First-principles data

crystal, case, method, remark, result
interstitial H near the interface of SiO2 on Si(001) under 1.5% biaxial compression, "5.7 Å from interface 1 in a-SiO2, bonded to 1 O for q = +1 and to 1 Si for q = -1", r2SCAN, one site in one model; one charge is only metastable; the same calculation in HSE06 missed its lab check, transition level above valence band of Si (+1/0) 1.17 eV; transition level above valence band of Si (0/-1) -0.02 eV
the reaction AlBrCl* → AlCl* + Br* on Al-terminated γ-TiAl(110), -, rev-vdW-DF2, this method puts whole depositions too far uphill, reaction energy (each species adsorbed separately) 0.21 eV